First-principles data

Calculations on C on the O site complexed with N on the O site in ferroelectric orthorhombic HfO2 (C1-symmetric defect at the 4-fold O site, q = -1) with RPBE at r2SCAN's lattice yield a C–N bond length at the defect of 1.608 Å.

Calculations on C on the N site complexed with Sc on the Al site in wurtzite AlN (space group P63mc, No. 186) (charge state +3, C1 symmetry) with RPBE at r2SCAN's lattice yield a C–N bond length at the defect of 1.391 Å.